{"compound": "Ru(0001), with a quarter layer of O in hcp hollows (2×2)", "system": "surface Ru atom (bonded to 9 Ru, and to C of the adsorbate; 1.1 Å below the adsorbate-free surface's top heavy atom) beside reacted COS (split into CO (on Ru) and S (on Ru)), coverage 0.99 per nm²", "method": "r2SCAN+rVV10", "remark": "other products may be lower", "shortest bond length Ru-Ru [Å]": 2.64, "longest bond length Ru-Ru [Å]": 2.73, "bond length Ru-C (to the adsorbate) [Å]": 1.89}